First-principles data

Crystal	Symmetry	Method	Remark	Formation energy [eV per atom]	expt.
Ru₂O₃	R3̄c	r2SCAN+D3(BJ)-ATM	-	-0.94	-
Cs₂CaS₂	Ibam	revTPSS	doubtful: it includes the strain energy of another functional's geometry	-1.51	-
ordered CaCd₁.₅Zn₀.₅O₃	C2	vdW-DF2	doubtful: it includes the strain energy of another functional's geometry	-1.86	-
LaInCu₂O₄	P3̄m1	AM05	-	-1.57	-
LaRuAsO	P4/nmm	mBEEF	-	-2.14	-
ordered AgGaS₁.₅Te₀.₅	P3m1	LDA	-	-0.12	-
Pb₃S₂Se	I4/mmm	WC	doubtful: it includes the strain energy of another functional's geometry	-0.63	-
CaLaNi2As2	P-3m1	HSE06	-	-1.08	-
Pt2SiGe3	P3m1	r2SCAN	-	-0.10	-
Ti₂NbTe₂	I4/mmm	HSE06+D3(BJ)	-	-0.68	-
MgSc₃O	Pmmm	r2SCAN+D3(BJ)	-	-1.33	-
BeAl2SiP4	I-42m	PET-OMat-S (machine-learned potential)	-	-0.49	-
AgNi₂VS₄	P4̄2m	MACE-MPA-0 (machine-learned potential)	-	-0.52	-
MoWSe6	C2/m	GAM	-	0.23	-
Li2BaSe2	P-3m1	PBEsol	-	-1.55	-
FeB-type LaSi	-	PBEsol+SOC	doubtful: it includes the strain energy of another functional's geometry	-0.77	formation enthalpy -130 kJ/mol (298 K)
Li2CaMgBrCl5	P1	optB88-vdW	-	-2.22	-
Ti2NbFe2Pd	I4/mmm	GAM	-	-0.05	-
Ti4AlGeN2	P-6m2	r2SCAN	-	-1.30	-
BaSrF2Br2	P4mm	r2SCAN	-	-3.48	-
KCuCdS₂	Cmme	LDA	-	-0.77	-
CaBiBS4	C2/m	LDA	doubtful: it includes the strain energy of another functional's geometry	-0.93	-
Sc₂Fe₃Ir	R3̄m	r2SCAN	doubtful	-0.49	-
AgAuS2	C2/m	HSE06+D3(BJ)	-	-0.11	-
Pb₇Ge₄Si	P3m1	LDA	-	0.37	-
ZnPtAs	F-43m	PBEsol	-	-0.32	-
LaNi₂SbAs	Cmcm	PBEsol	-	-0.79	-
Zr₂TaN₃	Immm	revTPSS	doubtful: it includes the strain energy of another functional's geometry	-1.56	-
V3Te	Pm-3n	PET-OMAD-S (machine-learned potential)	-	-0.22	-
IrSnSe₄	C2/m	optB86b-vdW	doubtful: it includes the strain energy of another functional's geometry	-0.31	-
ordered Ti₀.₅Hf₀.₅VN₂	P3m1	PBEsol	-	-1.41	-
WMn₂	Fd3̄m	optB86b-vdW	-	-0.11	-